Computed values

[r2SCAN+SOC] CuScSe2 (C2/m, monoclinic) (remark: doubtful: it includes the strain energy of another functional's geometry): energy of formation = -1.3 eV per atom
[LDA] SnMnSe4 (P2/m, monoclinic), 2D sheet, layer count 1 (remark: doubtful: it includes the strain energy of another functional's geometry): energy of formation = -0.2 eV per atom
[PBEsol] Zn3Be2SSe4 (Imm2, orthorhombic): volume = 19 Å³ per atom
[PBE0-1/3] VPO4F (P-1), neutral P vacancy, 28-atom cell (remark: doubtful): theoretical widest gap near the Fermi level = 3.116 eV
[PBEsol] Ru2WTi3, slab cut parallel to the (110) plane, ≈9 Å thick, Ru → Co substitution at the outermost Ru sites: mean distance to the nearest neighbour = 2.512 Å, height between the outermost atoms = 6.410 Å, distance from a replaced site to the nearest atom of the rest of the film = 2.395 Å
[r²SCAN] In2Zn2Mg2Sr (R-3m, rhombohedral), (11-20) surface, 4.6 Å thick film: surface energy = 0.7 J/m²
[PBEsol] UHg2 (P6/mmm), (11-20) surface, 5.1 Å film: surface energy = 1.0 J/m²
[HISS] AlCo2Ti (Imm2, orthorhombic), (100) surface, 9.2 Å thick film (remark: doubtful: a missing or small moment may come from starting with too little spin, or none): density of states within about 0.2 eV of the Fermi level = 0.414 states/eV per atom